Simulation summary

Calculations on V<sub>B</sub> in hexagonal boron nitride (at the measured lattice, charge 0, spin 1/2, about C2v symmetry, nucleus: B with 3 N at 1.41 to 1.45 Å, 1.41 Å from the atom with the most spin, mean of 2 alike) with DD-PBE0 on HSE06 geometries (remark: may be spin-contaminated) yield an isotropic ¹¹B hyperfine coupling constant of -11.8 MHz, an axial part b of the boron-11 hyperfine tensor (where A∥ = a + 2b) of 6.53 MHz, a ¹¹B quadrupolar coupling constant C<sub>Q</sub> of 3.48 MHz and a net spin within the atom's Voronoi cell of 0.005 electrons.